[PBEsol on HSE06 geometries] tetragonal rutile SnO2, chromium substituting for tin, charge +1, spin 1/2, about D2h symmetry, nucleus: Cr with 6 O at 1.89 to 1.90 Å, part of the defect and with the most spin (remark: the ground state is unsure): spin density integrated over the atom's Voronoi cell = 1.111 electrons
[DFT-r2SCAN] In-Ga-O in the amorphous phase (In:Ga at. ratio 3:1), In atom (bonded to 5 O; to 4 O without the defect; 3.83 Å from the defect) at an O vacancy holding one H (charge +1; as H on metal; the missing O was bonded to 2 In and 2 Ga; nearest metals Ga at 1.9 Å, In at 2.3 Å, Ga at 2.4 Å, In at 2.5 Å and Ga at 3.4 Å) (remark: not checked against measurements; a learned potential made the glass; the structure isn't a minimum in HSE06; includes a lasting rearrangement of the glass; without the cell's charged background, about 0.2 eV higher per unit of positive charge; with the core hole its sign may differ): In 1s binding energy shift without final-state effects, relative to the In average in the defect-free film = 0.50 eV, initial-state In 1s core-level shift (CLS) from the same atom's binding energy in the pristine structure = 0.25 eV
[rev-vdW-DF2] hydroxylated m-HfO2(-111) with 2.3 terminal and 2.3 bridging OH groups per nm², band of the Hf-O stretch of O bonded to Hf and Mo (mixed with the antisymmetric Hf-O stretch of O bonded to three Hf and Mo; Mo-O stretch of O bonded to three Hf and Mo; one mode per cell) at the reacting site before the step O-H* + O-MoO2Cl* → (O)2MoO2* + HCl (earlier: MoO2Cl2 binds at O-H and loses Cl as HCl), in-plane cell area of 1.3 nm² (remark: not checked against measurements; other bonds also changed, which the equation doesn't show): IIR per cell (E ⊥ surface) = 7.0 km/mol
[LAK with a full core hole on r2SCAN geometries] amorphous In-Zn oxide (In:Zn = 5:1), O atom (neighbours Zn at 1.92 Å (which has 4 O), Zn at 2.07 Å (5 O), In at 2.08 Å (5 O)), defect-free, quenched sample 7, 1 eV broadening, energy scale calibrated to ZnO's measured peak (remark: not checked against measurements; a learned potential made the glass): maximum cross-section σ_max of the 1st of 2 O K-edge absorption peaks = 1.02 Mb, absolute height of the 2nd of 2 peaks in the oxygen K-edge absorption spectrum = 0.52 Mb
[DFT-r2SCAN] a-In–Ga–Zn–O with cation ratio In:Ga:Zn = 5:1:6, O atom (bonded to 3 In and 1 Zn at 2.15 to 2.33 Å), pristine, quenched model 5 (remark: such values missed their lab check; a learned potential made the glass): ¹⁷O quadrupole coupling C_Q (eQV_zz/h) = 3.52 MHz, quadrupole asymmetry parameter η = 0.13
[detailed balance with unit sticking on optB88-vdW//rev-vdW-DF2] AlCl3 on η2-CuAl(001), Al/Cu termination, axes chosen so that b < c < a (remark: the same calculation in rev-vdW-DF2 missed its lab check on binding energies): log₁₀ of the desorption rate coefficient in s⁻¹ at 200 °C = -7.0, log₁₀ of the desorption rate coefficient in s⁻¹ at 300 °C = -3.0, log₁₀ of the desorption rate coefficient in s⁻¹ at 400 °C = -0.2
[r2SCAN molecular dynamics] monolayer of MoS2, then modified (S replaced by 2 O: 2.9 per nm²), recoil ejection of MoO from the surface, 9.188 eV recoil of MoO as a whole along the outward surface normal, with 1 Mo-S and 3 Mo-O bonds to the surface and Mo 1.53 Å below the highest atom, 1.40 nm² cell, 0 K, single trajectory: potential energy change ΔV at 14.53 fs along the trajectory = 1.48 eV, potential energy change ΔV at 29.45 fs along the trajectory = 3.14 eV, potential energy change ΔV at 46.9 fs along the trajectory = 4.60 eV, potential energy change ΔV at 67.9 fs along the trajectory = 5.13 eV, potential energy change ΔV at 91.9 fs along the trajectory = 5.94 eV, potential energy change ΔV at 118.9 fs along the trajectory = 5.73 eV
[HSE06 on r2SCAN geometries] amorphous Ga2O3, O atom (bonded to 4 Ga at 1.87 to 2.18 Å), defect-free, quenched sample 8 (remark: such values missed their lab check; a learned potential made the glass): ¹⁷O quadrupole coupling C_Q (eQV_zz/h) = 3.03 MHz
[RPBE//r2SCAN+rVV10] Ge(110) capped by a monolayer of H, one on each topmost Ge, etch step (*Ge)(*GeH)2GeBr + Br(g) → (*GeH)2GeBr2 + *Ge• (Br• breaking the Ge-Ge back bond), surface area of 1.36 nm² per cell (remark: not checked against measurements; without the halogen atom's spin-orbit coupling): reaction energy from the separated reactants to the product = -0.91 eV
[r2SCAN with HSE06 band edges] Zn4SeS3 in P-43m, cubic, molybdenum in an interstitial position, ordered alloy (remark: a lower state may be missing; less sure for a partly filled d or f shell; the host's gap may be too narrow): (+/2+) level relative to the valence band maximum = 1.58 eV, (+/2+) level's depth below the conduction band minimum = 1.45 eV, (0/+) level relative to the valence band maximum = 2.43 eV, (0/+) level's depth below the conduction band minimum = 0.60 eV, (−/0) level relative to the valence band maximum = 2.91 eV, (−/0) level's depth below the conduction band minimum = 0.12 eV
[a mean-field microkinetic model on optB88-vdW//rev-vdW-DF2 (worse than guessing on published processes)] thermal ALD of Ni on Ni(111) using Ni(CH2CHCH2)Cp followed by O2 and then H2, doses: 10 Pa for 2 s then 100 Pa for 10 s then 100 Pa for 10 s, with 5 s purges (remark: this model missed its lab check; the model has no sink for the precursor's carbon, so any that stays limits growth): T_min of the ALD window (scan range 50–400 °C) = 225 °C
[harmonic transition-state theory on RPBE//rev-vdW-DF2] reaction SiHBr3* → SiHBr2* + Br* on Si-terminated ZrSi2(021) (axes c < a < b) (remark: the saddle is mainly another motion than the bond's breaking): log10 of the site-normalized backward rate constant in s⁻¹ at unit coverages, 300 °C = -2.4, log10 of the reaction probability per gas-surface collision at 300 °C = -10.2